Relaxed structures from a DFT study of the aqueous equilibrium [Ce(H2O)8]³⁺ + C2H6O2 ⇌ [Ce(C2H6O2)(H2O)6]³⁺ + 2 H2O; ligand, in any protonation state: ethylene glycol

They can include metastable forms and fragments. Learned potentials proposed many of the starting structures.

A dissolved species (2 C, 1 Ce, 22 H and 10 O atoms, charge +3, doublet), relaxed in B3LYP-D4 in a continuum of water:
35
pbc="F F F"
Ce -0.358 -0.628 -0.575
O -0.053 1.868 -0.008
C -0.033 2.582 1.235
C 1.332 2.588 1.888
O 1.729 1.244 2.205
H -0.773 2.092 1.882
H -0.35 3.624 1.068
H 2.078 3.044 1.215
H 1.276 3.19 2.809
O -2.59 0.165 0.515
O 0.552 -2.944 0.29
O 2.125 -0.341 0
O -2.009 0.284 -2.378
O 0.899 0.613 -2.547
O -0.306 -0.6 2.043
O -2.181 -2.459 -0.828
O 0.283 -2.181 -2.559
H -2.399 0.394 1.439
H -1.893 -3.36 -1.047
H -2.893 -0.116 -2.335
H 2.137 0.228 0.808
H 0.739 -2.988 -2.27
H 1.207 -2.896 1.004
H 1.785 0.9 -2.275
H -0.081 -1.467 2.412
H -1.72 0.16 -3.296
H 2.467 1.26 2.834
H 2.625 -1.139 0.228
H -0.146 -3.529 0.626
H 0.903 -1.726 -3.151
H -2.978 0.965 0.126
H -2.779 -2.556 -0.07
H 0.495 2.328 -0.663
H 0.475 1.402 -2.92
H 0.433 -0.002 2.299

A dissolved species (2 C, 1 Ce, 20 H and 9 O atoms, charge +3, doublet), relaxed in B3LYP-D4 in a continuum of water:
32
pbc="F F F"
Ce -0.051 0.856 -0.354
O -1.232 -1.386 0.105
C -0.738 -2.725 -0.037
C -0.026 -3.229 1.199
O 1.119 -2.403 1.475
H -1.572 -3.407 -0.266
H -0.057 -2.706 -0.898
H -0.706 -3.217 2.068
H 0.295 -4.267 1.017
O 1.812 2.416 0.422
O 0.392 0.17 2.068
O -2.225 1.405 0.914
O -1.732 0.425 -2.255
O -0.812 3.234 -1.046
O 1.876 -0.784 -0.608
O 1.129 1.455 -2.572
H -1.005 3.863 -0.333
H 1.819 -1.439 0.127
H -2.057 1.203 -2.735
H -2.154 1.412 1.882
H 1.096 0.646 2.534
H 2.073 1.666 -2.494
H 2.303 2.195 1.23
H 1.695 -2.847 2.117
H -2.524 -0.081 -2.012
H -0.216 3.702 -1.651
H -1.939 -1.353 0.77
H -2.694 2.222 0.682
H 0.69 -0.771 2.012
H 1.072 0.792 -3.278
H 2.77 -0.409 -0.576
H 1.598 3.36 0.495

A dissolved species (2 C, 1 Ce, 18 H and 8 O atoms, charge +3, doublet), relaxed in B3LYP-D4 in a continuum of water:
29
pbc="F F F"
Ce -0.498 0.399 0.154
O 2.016 -0.128 0.349
C 2.682 -0.749 -0.767
C 1.811 -1.892 -1.222
O 0.505 -1.353 -1.495
H 2.813 -0.011 -1.575
H 3.668 -1.128 -0.459
H 1.736 -2.66 -0.435
H 2.235 -2.347 -2.13
O -2.275 -0.048 -1.621
O -1.31 2.835 0.386
O -0.644 -1.877 1.304
O 0.24 1.113 2.499
O 0.539 1.802 -1.702
O -2.763 0.355 1.355
H 2.541 0.619 0.679
H -0.109 -2.071 -1.717
H -3.105 -0.469 -1.345
H -1.999 -0.515 -2.426
H -1.893 3.052 1.131
H -0.656 3.55 0.348
H 0.148 -2.437 1.272
H -0.938 -1.893 2.228
H -0.413 1.561 3.061
H 0.654 0.441 3.064
H 1.032 1.305 -2.374
H -0.035 2.412 -2.193
H -3.23 -0.496 1.344
H -2.75 0.629 2.286

A dissolved species (2 C, 1 Ce, 22 H and 10 O atoms, charge +3, doublet), relaxed in B3LYP-D4 in a continuum of water:
35
pbc="F F F"
Ce -0.312 -0.753 -0.419
O -0.432 1.812 -0.239
C -0.396 2.707 0.881
C 1.013 3.042 1.321
O 1.687 1.85 1.759
H -0.95 2.21 1.689
H -0.917 3.642 0.624
H 1.576 3.499 0.49
H 0.957 3.767 2.149
O -2.512 -0.248 0.859
O 0.949 -2.776 0.683
O 2.135 -0.035 -0.181
O -2.24 -0.41 -2.128
O 0.553 0.38 -2.657
O 0.004 -0.288 2.149
O -1.823 -2.875 -0.411
O 0.572 -2.425 -2.209
H -2.258 0.155 1.706
H -1.4 -3.713 -0.656
H -2.899 -1.119 -2.048
H 2.118 0.676 0.505
H 1.179 -3.082 -1.832
H 1.714 -2.55 1.237
H 1.397 0.839 -2.517
H 0.42 -1.04 2.597
H -1.99 -0.401 -3.065
H 2.476 2.088 2.27
H 2.757 -0.703 0.144
H 0.394 -3.348 1.236
H 1.075 -1.967 -2.902
H -3.113 0.387 0.438
H -2.286 -3.055 0.423
H -0.072 2.251 -1.025
H -0.024 1.029 -3.09
H 0.65 0.452 2.216

A dissolved species (2 C, 1 Ce, 18 H and 8 O atoms, charge +3, doublet), relaxed in B3LYP-D4 in a continuum of water:
29
pbc="F F F"
Ce 0.527 -0.374 -0.96
O -0.39 -1.083 1.292
C -0.298 -0.406 2.556
C -1.38 0.634 2.753
O -1.264 1.665 1.758
H 0.697 0.058 2.578
H -0.362 -1.142 3.372
H -2.378 0.168 2.685
H -1.262 1.068 3.759
O 2.769 -0.969 0.027
O 1.097 1.713 0.367
O 0.734 1.435 -2.736
O -1.003 -2.323 -1.542
O 1.576 -1.544 -2.988
O -1.754 0.718 -0.772
H 3.002 -0.569 0.881
H 0.313 1.907 0.935
H 2.381 -1.146 -3.357
H 0.348 2.306 -2.549
H -0.617 -3.213 -1.585
H -1.739 1.149 0.119
H -1.785 2.437 2.028
H -1.954 1.421 -1.409
H -1.817 -2.416 -1.02
H 1.004 -1.724 -3.751
H -1.205 -1.609 1.246
H 3 -1.909 0.106
H 1.273 2.52 -0.142
H 0.486 1.227 -3.651

A dissolved species (2 C, 1 Ce, 22 H and 10 O atoms, charge +3, doublet), relaxed in B3LYP-D4 in a continuum of water:
35
pbc="F F F"
Ce 0.286 -0.661 -0.479
O -0.528 1.768 -0.207
C -0.444 2.764 0.817
C -1.464 2.574 1.919
O -1.241 1.318 2.583
H -0.585 3.763 0.376
H 0.575 2.704 1.224
H -1.358 3.402 2.639
H -2.487 2.595 1.506
O 2.345 0.966 -0.568
O -0.437 -2.691 -1.921
O 1.011 -0.143 1.949
O 0.415 -2.892 0.893
O -1.846 -0.018 -1.892
O 2.518 -1.908 -0.922
O -1.855 -0.788 0.954
O 0.934 0.019 -2.904
H -1.37 1.833 -0.689
H -1.691 1.315 3.441
H 2.208 1.85 -0.193
H 3.152 0.631 -0.147
H 0.239 -3.37 -2.075
H -0.786 -2.47 -2.798
H 1.823 0.386 1.988
H 0.306 0.427 2.334
H 0.513 -2.705 1.841
H -0.361 -3.471 0.826
H -2.646 -0.524 -1.675
H -1.751 -0.085 -2.855
H 2.926 -1.783 -1.793
H 2.475 -2.868 -0.789
H -1.762 -0.058 1.613
H -1.9 -1.605 1.475
H 0.964 -0.69 -3.566
H 1.821 0.413 -2.904

A dissolved species (2 C, 1 Ce, 20 H and 9 O atoms, charge +3, doublet), relaxed in B3LYP-D4 in a continuum of water:
32
pbc="F F F"
Ce -0.393 -0.792 -0.422
O 2.16 1.929 0.718
C 1.258 2.815 1.403
C 0.041 2.049 1.874
O -0.7 1.459 0.797
H 1.756 3.253 2.283
H 0.96 3.632 0.724
H 0.334 1.219 2.531
H -0.609 2.732 2.442
O 1.362 -2.177 -1.702
O -1.651 -2.287 -2.078
O -2.067 0.621 -1.795
O 1.06 0.94 -1.599
O 1.641 -0.74 1.113
O -0.414 -3.128 0.648
O -2.455 -0.98 1.081
H 2.031 0.163 1.059
H -1.846 -3.193 -1.789
H -1.777 1.525 -1.993
H -2.992 -0.178 1.179
H 1.151 -2.393 -2.625
H 1.736 0.584 -2.197
H 0.382 -3.661 0.491
H -2.957 0.714 -1.418
H 3.026 2.354 0.623
H 2.357 -1.362 0.908
H 2.266 -1.824 -1.719
H -2.482 -1.941 -2.441
H 1.553 1.385 -0.866
H -0.564 -3.165 1.606
H -3.085 -1.703 0.935
H -1.084 2.149 0.232

A dissolved species (2 C, 1 Ce, 18 H and 8 O atoms, charge +3, doublet), relaxed in B3LYP-D4 in a continuum of water:
29
pbc="F F F"
Ce 0.852 -0.813 -0.283
O -1.696 1.425 1.571
C -2.274 2.088 0.434
C -1.297 2.08 -0.721
O -0.955 0.755 -1.158
H -3.212 1.58 0.149
H -2.505 3.135 0.686
H -1.734 2.644 -1.56
H -0.35 2.557 -0.434
O 1.01 1.006 1.45
O -1.229 -1.244 1.096
O 1.368 -3.099 0.676
O 1.899 0.249 -2.337
O -0.41 -2.236 -1.97
O 3.324 -0.765 0.311
H -2.206 1.639 2.367
H -1.731 0.31 -1.535
H 0.092 1.285 1.68
H 1.455 0.793 2.286
H -1.12 -1.763 1.908
H -1.537 -0.349 1.378
H 1.646 -3.156 1.605
H 0.692 -3.788 0.564
H 1.467 1.026 -2.727
H 2.85 0.443 -2.336
H -1.323 -2.482 -1.749
H -0.436 -1.936 -2.893
H 3.693 0.071 0.64
H 3.67 -1.455 0.901

A dissolved species (2 C, 1 Ce, 18 H and 8 O atoms, charge +3, doublet), relaxed in B3LYP-D4 in a continuum of water:
29
pbc="F F F"
Ce 0.551 -0.286 0.393
O -0.373 0.533 -1.891
C -1.348 1.592 -1.856
C -2.351 1.34 -0.753
O -1.594 1.152 0.457
H -0.787 2.516 -1.66
H -1.855 1.678 -2.827
H -2.946 0.436 -0.961
H -3.027 2.203 -0.65
O 1.558 2.054 0.375
O 0.399 -2.41 -1.045
O 2.255 -1.668 1.683
O 0.39 0.533 2.827
O -1.209 -1.767 1.511
O 2.626 -0.332 -1.133
H 2.584 -2.5 1.306
H 0.741 -2.357 -1.952
H 0.931 2.793 0.444
H -0.457 0.409 3.283
H -2.096 -1.766 1.116
H 3.068 -1.192 -1.224
H 2.46 -0.033 -2.042
H -0.466 -2.844 -1.116
H 2.099 -1.847 2.624
H 0.633 1.461 2.976
H -2.189 0.968 1.201
H -0.739 -0.236 -2.358
H 2.132 2.27 -0.377
H -0.988 -2.702 1.65

A dissolved species with 12 outer waters (2 C, 1 Ce, 46 H and 22 O atoms, charge +3, doublet), relaxed in B3LYP-D4 in a continuum of water:
71
pbc="F F F"
Ce 0.025 0.019 -0.256
O -1.166 2.294 0.123
C -0.951 3.255 1.158
C -1.847 3.036 2.362
O -1.587 1.754 2.944
H -1.132 4.27 0.77
H 0.105 3.184 1.45
H -1.645 3.833 3.098
H -2.908 3.1 2.066
O 1.732 1.955 -0.362
O -0.543 -2.299 -1.271
O 0.748 0.565 2.195
O 0.408 -2.053 1.5
O -1.876 0.287 -1.975
O 2.457 -1.038 -0.44
O -2.121 -0.253 1.213
O 0.937 0.321 -2.685
H -2.052 2.465 -0.287
H -2.045 1.681 3.82
H 2.404 1.891 -1.079
H 2.238 2.098 0.468
H 0.199 -2.931 -1.179
H -0.798 -2.257 -2.226
H 1.545 1.134 2.293
H -0.004 1.04 2.619
H 0.735 -1.451 2.193
H -0.45 -2.403 1.838
H -2.772 0.208 -1.578
H -1.833 -0.395 -2.681
H 2.839 -0.787 -1.296
H 2.361 -2.02 -0.471
H -2.024 0.453 1.903
H -2.192 -1.112 1.69
H 0.862 -0.272 -3.462
H 1.841 0.699 -2.735
O 1.695 -3.631 -0.259
H 2.17 -4.455 -0.078
H 1.31 -3.321 0.593
O 3.424 1.522 -2.479
H 4.272 1.153 -2.116
H 3.673 2.266 -3.047
O -2.125 -2.805 2.169
H -2.531 -3.236 2.935
H -2.487 -3.239 1.353
O 3.082 1.966 2.045
H 3.75 1.265 1.845
H 3.521 2.637 2.588
O -3.645 2.883 -0.833
H -3.655 3.08 -1.782
H -4.034 1.983 -0.756
O -1.485 -1.819 -3.751
H -2.131 -2.385 -4.199
H -0.734 -1.686 -4.375
O 5.681 0.56 -1.324
H 6.037 -0.242 -1.735
H 5.383 0.278 -0.426
O 0.839 -1.246 -5.024
H 1.485 -1.965 -5.117
H 0.894 -0.743 -5.852
O 4.531 -0.128 1.103
H 3.762 -0.564 0.659
H 4.927 -0.801 1.677
O -2.824 -3.574 -0.307
H -2.012 -3.159 -0.683
H -2.765 -4.51 -0.55
O -4.182 0.223 -0.454
H -3.555 -0.023 0.272
H -4.896 -0.431 -0.45
O -2.852 1.609 5.33
H -3.68 1.104 5.285
H -2.332 1.164 6.018

A dissolved species with 12 outer waters (2 C, 1 Ce, 46 H and 22 O atoms, charge +3, doublet), relaxed in B3LYP-D4 in a continuum of water:
71
pbc="F F F"
Ce 0.282 0.047 -0.273
O -0.703 2.339 0.31
C -0.87 3.158 1.469
C -2.104 2.794 2.269
O -2.012 1.444 2.735
H -0.937 4.216 1.17
H 0.036 3.024 2.074
H -2.181 3.485 3.125
H -3.008 2.913 1.646
O 2.29 1.64 0.343
O -0.149 -1.697 -2.194
O 0.37 0.211 2.333
O 0.202 -2.424 0.701
O -1.456 1.066 -1.963
O 2.587 -1.182 -0.45
O -2.142 -0.313 0.675
O 1.378 1.244 -2.334
H -1.386 2.516 -0.358
H -2.648 1.297 3.48
H 2.1 2.558 0.05
H 2.552 1.665 1.291
H 0.434 -2.47 -2.021
H -1.073 -2.047 -2.119
H 1.151 0.692 2.684
H -0.434 0.686 2.648
H 0.581 -2.479 1.613
H -0.726 -2.751 0.776
H -2.362 0.69 -1.945
H -1.19 1.119 -2.906
H 3.234 -0.664 -0.983
H 2.505 -2.07 -0.858
H -2.214 0.27 1.472
H -2.318 -1.236 0.959
H 0.93 1.205 -3.212
H 2.324 1.041 -2.462
O 1.595 -3.619 -1.249
H 1.749 -4.571 -1.331
H 1.084 -3.47 -0.416
O -0.278 1.13 -4.466
H -0.334 1.741 -5.215
H -0.223 0.212 -4.836
O -3.842 -0.189 -1.424
H -4.747 0.148 -1.343
H -3.438 -0.159 -0.523
O 2.88 1.134 2.936
H 3.368 1.582 3.642
H 3.324 0.266 2.772
O 3.641 -1.348 2.104
H 4.53 -1.734 2.095
H 3.339 -1.33 1.163
O -2.727 -2.61 -1.946
H -3.104 -3.164 -2.646
H -3.287 -1.798 -1.899
O -3.741 1.105 4.78
H -3.385 0.558 5.499
H -4.565 0.662 4.521
O 1.633 3.825 -1.25
H 1.494 3.017 -1.793
H 2.402 4.262 -1.646
O -2.438 -3.052 0.727
H -2.901 -3.78 1.166
H -2.662 -3.097 -0.234
O -0.108 -1.513 -4.965
H -0.059 -1.639 -3.987
H 0.752 -1.808 -5.302
O 1.261 -2.278 3.23
H 2.185 -2.091 2.953
H 0.838 -1.395 3.177
O 4.044 0.79 -1.601
H 3.682 1.262 -0.817
H 4.997 0.963 -1.621

A dissolved species with 12 outer waters (2 C, 1 Ce, 42 H and 20 O atoms, charge +3, doublet), relaxed in B3LYP-D4 in a continuum of water:
65
pbc="F F F"
Ce 0.026 0.212 0.099
O 2.623 -0.068 0.32
C 3.272 -0.858 -0.691
C 2.444 -2.102 -0.909
O 1.106 -1.683 -1.187
H 3.338 -0.272 -1.621
H 4.289 -1.131 -0.367
H 2.458 -2.742 -0.011
H 2.853 -2.675 -1.756
O -1.597 -0.34 -1.741
O -0.802 2.703 0.129
O 0.04 -1.793 1.762
O 0.746 1.209 2.392
O 0.964 1.264 -2.032
O -2.379 -0.054 1.12
H 3.047 0.839 0.342
H 0.552 -2.458 -1.48
H -2.229 -1.06 -1.524
H -1.14 -0.557 -2.587
H -1.588 2.802 0.718
H -0.072 3.215 0.547
H 0.963 -1.876 2.116
H -0.517 -1.543 2.535
H 0.005 1.426 3.018
H 1.354 0.632 2.88
H 0.776 0.63 -2.762
H 0.475 2.084 -2.285
H -2.861 -0.74 0.6
H -2.295 -0.423 2.031
O -1.373 1.797 3.948
H -1.307 2.397 4.706
H -2.019 2.199 3.319
O 2.642 -1.68 2.565
H 2.77 -1.225 3.412
H 2.772 -0.992 1.872
O -0.66 3.434 -2.502
H -0.253 4.308 -2.597
H -0.855 3.34 -1.541
O -2.933 2.501 1.816
H -3.816 2.892 1.742
H -3.003 1.567 1.505
O -1.432 -3.786 0.601
H -1.565 -4.548 1.185
H -0.842 -3.156 1.086
O 3.678 2.369 0.226
H 2.985 2.946 0.628
H 4.469 2.499 0.771
O 0.043 -0.569 -3.912
H 0.541 -1.392 -4.021
H -0.22 -0.282 -4.821
O 1.502 3.611 1.358
H 1.337 2.819 1.924
H 1.574 4.366 1.961
O -3.281 -2.09 -0.473
H -4.177 -2.43 -0.62
H -2.755 -2.826 -0.077
O -1.737 -0.89 3.654
H -1.644 0.032 3.989
H -2.319 -1.359 4.269
O -0.338 -3.802 -1.894
H -0.795 -3.927 -1.028
H -1.04 -3.572 -2.521
O -0.754 0.328 -6.368
H -0.075 0.857 -6.816
H -0.971 -0.375 -7.002

A dissolved species with 12 outer waters (2 C, 1 Ce, 42 H and 20 O atoms, charge +3, doublet), relaxed in B3LYP-D4 in a continuum of water:
65
pbc="F F F"
Ce -0.291 0.531 -0.326
O 2.371 0.194 -0.243
C 2.934 -0.432 -1.406
C 2.17 -1.716 -1.628
O 0.775 -1.404 -1.623
H 2.828 0.242 -2.269
H 4.002 -0.651 -1.248
H 2.39 -2.44 -0.826
H 2.464 -2.159 -2.593
O -2.064 -0.197 -1.963
O -0.957 3.012 -0.442
O -0.332 -1.465 1.333
O 0.694 1.736 1.756
O 0.382 1.546 -2.527
O -2.574 0.704 0.764
H 2.77 1.085 -0.083
H 0.252 -2.217 -1.832
H -2.782 -0.716 -1.533
H -1.814 -0.686 -2.783
H -1.134 3.35 0.462
H -0.189 3.521 -0.788
H 0.61 -1.683 1.527
H -0.71 -1.215 2.212
H 0.051 2.418 2.07
H 0.983 1.227 2.553
H 0.694 1.016 -3.302
H 0.899 2.375 -2.463
H -3.147 -0.07 0.57
H -2.712 0.951 1.709
O -0.704 -3.588 -2.216
H -1.184 -3.658 -1.351
H -0.211 -4.415 -2.323
O -1.255 -1.689 -4.124
H -1.114 -2.502 -3.586
H -1.884 -1.93 -4.821
O 1.413 3.913 -1.57
H 1.697 4.778 -1.902
H 2.06 3.65 -0.873
O -3.798 -1.522 -0.295
H -3.262 -2.322 -0.076
H -4.716 -1.815 -0.396
O 2.352 -1.49 1.917
H 2.509 -0.88 1.156
H 3.031 -2.179 1.863
O -1.077 -0.653 3.869
H -1.292 -1.333 4.526
H -0.15 -0.368 4.063
O -2.708 1.448 3.384
H -3.527 1.448 3.901
H -2.157 0.695 3.718
O -1.297 3.508 2.294
H -1.887 2.89 2.79
H -1.199 4.3 2.843
O 1.498 0.174 3.856
H 2.117 0.466 4.542
H 1.972 -0.492 3.301
O 2.851 2.752 0.443
H 3.582 3.091 0.981
H 2.113 2.538 1.068
O 0.922 -0.052 -4.659
H 0.195 -0.704 -4.524
H 1.739 -0.567 -4.573
O -1.897 -3.401 0.213
H -1.284 -2.781 0.684
H -2.01 -4.167 0.797
